Computed values

1. Mg3CuS2Te2 (C2): SevenNet-0 (machine-learned potential) ΔE$_{f}$ -0.8 eV per atom
2. Hf6MnAs2 (P31m), neutral Mn-on-Hf antisite (14-fold site), 27-atom cell: DFT-PBEsol electronic DOS in a window of about ±0.4 eV centered on the Fermi energy 0.813 states/eV per atom, spin polarisation in the vicinity of the Fermi level 0.39 %, total magnetic moment per cell 1.239 μB, highest spin magnetic moment among all atomic sites 1.703 μB
3. (110) CuAuSn surface (F$\bar{4}$3m), 4.3 Å thin film: DFT-HSE06 (remark: doubtful: it includes the strain energy of another functional's geometry) surface energy γ 0.8 J/m2
4. Sr$_{3}$Pd$_{3}$GaSn$_{2}$ (Amm2): r2SCAN+SOC (remark: doubtful: it includes the strain energy of another functional's geometry) energy of mixing ΔE$_{mix}$ (reference states: SrPdGa and SrPdSn, both in space group P$\bar{6}$2m) 3.384 meV/atom
5. Am (I4/mmm), neutral lattice vacancy, 32-atom supercell, referenced to the pure elements: DFT (LDA) (remark: doubtful: it includes the strain energy of another functional's geometry) defect formation energy 1.1 eV
6. Ga$_{4}$NPAs$_{2}$ (P$\bar{4}$m2), neutral nitrogen self-interstitial, cell size N$_{atoms}$ = 32: r2SCAN+D4 total magnetic moment per cell 1 μB, highest spin magnetic moment among all atomic sites 0.233 μB
7. D0c Pt$_{3}$Al, palladium on the aluminum site, 12.5% Pd substitution: PBEsol+DMFT largest long-lived d-shell local moment in the paramagnetic state 0.072 μB, instantaneous d-shell moment (maximum over sites) 0.762 μB
8. Zr$_{2}$PdNi$_{3}$In$_{2}$ (P$\bar{4}$m2), neutral vacant nickel site (site 3 of 3), cell size N$_{atoms}$ = 32: GAM electronic DOS in a window of about ±0.4 eV centered on the Fermi energy 0.721 states/eV per atom
9. BaSr4SnS6 (C2/m): DFT-PBEsol volume 27 Å^3/atom
10. (11$\bar{2}$0) LaPdGaAl surface (R3m), 4.2 Å thin film: DFT (LDA) (remark: doubtful: it includes the strain energy of another functional's geometry) surface energy γ 1.4 J/m2
11. (100) TaNi$_{5}$ surface (Cmmm), 5.4 Å thin film: DFT-HSE06 electronic DOS in a window of about ±0.2 eV centered on the Fermi energy 0.621 states/eV per atom
12. Pb$_{4}$S$_{2}$SeTe (Pmm2), antimony on the tellurium site, 1-in-4 replacement: PET-OMat-S (machine-learned potential) ΔE$_{sub}$ 1.3 eV